1. Si0.5Ge0.5(100)-(2×1), with one H on each dimer atom, surface Ge atom (bonded to H, Si and Ge, and to Al of the adsorbate; 0.2 Å above the adsorbate-free surface's top heavy atom) beside reacted AlMe3 (split into C2H6Al (on Ge) and CH3 (on Si)), coverage 0.82 per nm²: r2SCAN ΔSCF on r2SCAN+rVV10 geometries (remark: its lab check passed, but had no case like this; one random arrangement of the alloy; a 3p hole stands in for the 3d one; other products may be lower) germanium 3d5/2 ionisation energy referred to the adsorbate-free surface's vacuum level after calibration against a single measured line 33.46 eV, Ge 3d5/2 relative binding energy (substrate line set to zero) -0.17 eV, Ge 3d5/2 CLS in the initial-state approximation, relative to the substrate peak -0.41 eV, screening component of the substrate-referenced germanium 3d5/2 binding-energy shift 0.24 eV
2. bare Ge(100), with buckled dimers (p(2×2)), surface Ge atom (bonded to 3 Ge, and to In of the adsorbate; 0.3 Å below the adsorbate-free surface's top heavy atom) beside reacted InMe3 (split into C2H6In (on Ge) and CH3 (on Ge)), coverage 0.78 per nm²: r2SCAN ΔSCF on r2SCAN+rVV10 geometries (remark: its lab check passed, but had no case like this; a 3p hole stands in for the 3d one; other products may be lower) germanium 3d5/2 ionisation energy referred to the adsorbate-free surface's vacuum level after calibration against a single measured line 33.63 eV, Ge 3d5/2 relative binding energy (substrate line set to zero) -0.17 eV, Ge 3d5/2 CLS in the initial-state approximation, relative to the substrate peak -0.17 eV, screening component of the substrate-referenced germanium 3d5/2 binding-energy shift 0.00 eV